First-principles data

compound  system  functional  remark  ⁶⁹Ga isotropic hyperfine coupling [MHz]  dipolar hyperfine coupling T(⁶⁹Ga) (A∥ = A_iso + 2T) [MHz]
wurtzite gallium mononitride  Mn–Li defect pair (Mn_{Ga}–Li_{Ga}), charge 0, spin 1, about Cs symmetry, nucleus: Ga with 4 N at 1.92 to 2.00 Å, 3.18 Å from the atom with the most spin, mean of 2 alike  DD-PBE0 on HSE06 geometries  the isotropic part lacks core polarization  32.5  2.34
monoclinic gallium sesquioxide  Ti–Li defect pair (Ti_{Ga}–Li_{Ga}), charge 0, spin 1/2, on the Ga site with 4 O at a mean 1.84 Å and the Ga site with 6 O at a mean 2.00 Å, about C1 symmetry, nucleus: Ga with 4 O at 1.82 to 1.86 Å, 3.3 Å from the atom with the most spin  HSE06 hybrid DFT  the isotropic part lacks core polarization  -16.0  0.48